r2SCAN+rVV10 predicts that a lone Pt ad-atom on Nb(100) has a nearest Nb neighbor distance in the transition-state geometry of the most favorable hop of 2.49 Å, a z<sub>TS</sub> − z<sub>top</sub>(clean) for the lowest-barrier hop of 2.10 Å, a Bader charge at the transition state of the lowest-barrier hop of -1.00 e and an adatom spin moment magnitude (Hirshfeld) at the lowest-barrier hopping saddle point of 0.00 μB.